DFT results

Cr3N (space group P6322) by revTPSS (remark: doubtful: it includes the strain energy of another functional's geometry) → ΔEf -0.20 eV per atom
Hf2Zr2TiCrN6 (space group C2) by r2SCAN (remark: not the ground state) → ΔEf -1.68 eV per atom
rhombohedral cadmium tin oxide (CdSnO3) (space group R3c) by PBEsol → ΔEf -1.48 eV per atom
SrZnSi3 (space group I4mm) by r2SCAN → ΔEf -0.17 eV per atom
ScIn3AlN5 (space group R3m) by SevenNet-l3i5 (machine-learned potential) → ΔEf -0.50 eV per atom
orthorhombic InS (space group Pnnm) by PET-OMAD-S (machine-learned potential) → ΔEf -0.54 eV per atom; vs expt.: formation enthalpy -32 kcal/mol (298 K)
monoclinic barium cadmium tin telluride (BaCdSn2Te4) (space group P2/m) by r2SCAN+SOC → ΔEf -0.66 eV per atom
trigonal indium gallium aluminum nitride (In3GaAl2N6) (space group P3m1) by PET-MAD-S 1.6+D3(BJ) (machine-learned potential) → ΔEf -0.66 eV per atom